Calculated properties

- Ti8In2C3N3 (#164), tungsten substitutional on titanium (next to 6 C), 12.5% W: mTASK near-Fermi-level density of states (DOS, window half-width ≈ 0.4 eV) 0.354 states/eV per atom
- SrMg2AuGa (#107), neutral gallium-site vacancy, 25-atom cell: r²SCAN near-Fermi-level density of states (DOS, window half-width ≈ 0.4 eV) 0.498 states/eV per atom
- Sc6SbAs3S2 (#2), tungsten substitutional on scandium (next to 3 As, 2 S and 1 Sb), 1 in 18: r²SCAN near-Fermi-level density of states (DOS, window half-width ≈ 0.4 eV) 0.327 states/eV per atom
- Ti2Ni9Sb (P4/mmm): r2SCAN+rVV10 near-Fermi-level density of states (DOS, window half-width ≈ 0.4 eV) 0.463 states/eV per atom